Simulation summary

Crystal; Space group; System; Functional; Remark; Result
monoclinic HfO2; P21/c; nitrogen atom occupying an oxygen lattice site, O site (4 × Hf, 2.14–2.25 Å), q = -1; r2SCAN; such values missed their lab check; "initial-state O 1s binding-energy shift from the perfect crystal (one atom 2.6 Å from the defect's centre, the lower in value of 2 sorts there) -0.34 eV; initial-state O 1s binding-energy shift from the perfect crystal (one atom 2.6 Å from the defect's centre, the higher in value of 2 sorts there) -0.27 eV; initial-state O 1s binding-energy shift from the perfect crystal (mean over 2 atoms 2.7 Å from the defect's centre) -0.23 eV; initial-state O 1s binding-energy shift from the perfect crystal (one atom 2.8 Å from the defect's centre) -0.24 eV; initial-state O 1s binding-energy shift from the perfect crystal (mean over 3 atoms 3.0 Å from the defect's centre) -0.21 eV; initial-state O 1s binding-energy shift from the perfect crystal (one atom 3.3 Å from the defect's centre) -0.23 eV"
alpha-quartz SiO2; P3221; complex of the potassium interstitial and a magnesium atom occupying a silicon lattice site, charge state -1; r2SCAN; such values missed their lab check; "initial-state O 1s binding-energy shift from the perfect crystal (one atom 1.7 Å from the defect's centre) -2.97 eV; initial-state O 1s binding-energy shift from the perfect crystal (one atom 1.8 Å from the defect's centre) -2.94 eV; initial-state O 1s binding-energy shift from the perfect crystal (one atom 1.9 Å from the defect's centre) -3.00 eV; initial-state Si 2p binding-energy shift from the perfect crystal (one atom 2.9 Å from the defect's centre) -1.60 eV; initial-state Si 2p binding-energy shift from the perfect crystal (one atom 3.0 Å from the defect's centre) -1.80 eV; initial-state O 1s binding-energy shift from the perfect crystal (one atom 3.0 Å from the defect's centre) -0.82 eV"
m-ZrO2; -; nitrogen atom occupying an oxygen lattice site, O site (4 × Zr, 2.15–2.27 Å), q = -1; r2SCAN; such values missed their lab check; "initial-state O 1s binding-energy shift from the perfect crystal (one atom 2.6 Å from the defect's centre) -0.29 eV; initial-state O 1s binding-energy shift from the perfect crystal (mean over 3 atoms 2.7 Å from the defect's centre) -0.20 eV; initial-state O 1s binding-energy shift from the perfect crystal (one atom 2.8 Å from the defect's centre) -0.20 eV; initial-state O 1s binding-energy shift from the perfect crystal (mean over 3 atoms 3.0 Å from the defect's centre) -0.19 eV; initial-state O 1s binding-energy shift from the perfect crystal (one atom 3.3 Å from the defect's centre) -0.21 eV; initial-state O 1s binding-energy shift from the perfect crystal (one atom 3.6 Å from the defect's centre) -0.21 eV"